Calculated properties

GaCrP [P$\bar{6}$2m] by RPBE -> net magnetic moment μ 0.22 μB/atom
NbP [I4$_1$md] by PBEsol -> lowest ω$_{opt}$(Γ) (< 0 if imaginary) 185.5 cm⁻¹